Simulation summary

Within optB88-vdW, MnP-type PtSi is found to have a density of states at the Fermi level of 0.218 states/eV per atom. Within GGA-PBE, the (110) face of CsCl-type KCl (slab thickness = 8.1 Å) is found to have a nearest-neighbor distance averaged over all atoms of 3.282 Å, a film thickness (nucleus to nucleus) of 5.422 Å and a shortest nearest-neighbor distance of 3.255 Å. The (11-20) surface of CaEu (P-6m2) (7.8 Å film) was studied in GGA-PBE (remark: doubtful), where its net magnetic moment μ equals 3.72 Bohr magnetons per atom. SnGe6C (P3m1, No. 156) was studied in PBE+D3, where its DOS within ~0.4 eV of EF equals 0.073 states/eV per atom. Within DFT-LDA, ScAlO3 (R32, No. 155) is found to have a formation enthalpy of -3.78 eV/atom. ordered Cd0.5Hg0.5S (R3m, No. 160) was studied in GGA-PBEsol, where its formation enthalpy equals -0.40 eV/atom. The (010) surface of GaAl2AsSb2 (Imm2) (6.4 Å film) was studied in r²SCAN, where its surface energy equals 0.73 J m⁻². Te substituting for Cl in rock-salt CsCl (Fm-3m) (1 in 16) was studied in PW91 (remark: doubtful: it includes the strain energy of another functional's geometry), where its substitutional energy equals 3.58 eV. Within GGA-PBE, the (10-10) surface of Sn2PbS3 (P-3m1) (14.5 Å film) is found to have a surface energy of 0.20 J m⁻². Within rev-vdW-DF2, a nanosheet of Hf2S2SeTe (Pm, No. 6) (number of layers: 2) (remark: doubtful) is found to have an IP of 5.24 eV. The (11-20) face of alpha-GeTe (slab thickness = 4.2 Å) was studied in r²SCAN, where its electron affinity χ equals 4.10 eV. As measured, GeTe (R3m) has an electron affinity of 4.2 eV (2e+20 carriers per cm³, from Al-Al2O3-GeTe junction, tunnelling). Within GGA-PBEsol, the (100) face of SnSi2Ge3 (Pmn21, No. 31) (6.1 Å thick hydrogen-passivated film) is found to have an electron affinity χ of 3.34 eV. The (010) face of VNbS4 (Cmmm, No. 65) (slab thickness = 12.4 Å) was studied in GGA-PBE, where its work function Φ equals 5.29 eV. Within PBE+D3(BJ), Fe3SSe2 (P3m1, No. 156) is found to have a net magnetic moment μ of 0.69 Bohr magnetons per atom. Within GGA-PBE, a neutral N vacancy in ε-Ti2N (P42/mnm) (24-atom cell) is found to have a DOS within ~0.4 eV of EF of 0.637 states/eV per atom. Within GGA-PBEsol, Ru2Ni3PtAl6 (Cm) is found to have a DOS within ~0.4 eV of EF of 0.395 states/eV per atom and an enthalpy of mixing ΔH_mix from the Cmmm end members RuNi2Al3 and RuPt2Al3 of 4.649 meV per atom.